First-principles data

We ran r²SCAN+U on Dy2Mo2O7 (I4_1/a) and found that its site moments without 4f moments (Mo) is 1.15 μB.
When Ni3IrZn4 (Pmmm) is calculated with r2SCAN, the states at the Fermi level per eV per atom of its element (Ni 3d) is 0.35, the states at the Fermi level per eV per atom of its element (Ir 5d) is 0.28 and the states at the Fermi level per eV per atom of its element (Zn 3d) is 0.012.
We ran r2SCAN on Zr4SnS8 (R-3m) and found that its volume is 24 Å³/atom.
When FeNiAu (Imm2) is calculated with r2SCAN, the volume is 13 Å³/atom.